Simulation summary

* indium dangling bond with two P neighbours and one O neighbour plus an added F atom, near an Al2O3/InP(001) (In-terminated) interface, 0.4 Å beneath interface 1 in InP, upper cation-terminated (001) InP–Al2O3 interface: r2SCAN (remark: one site in one model; shallow levels aren't counted; a lower structure may be missing; the passivant also bonds to other atoms) stable charge across the gap of InP 0.00 e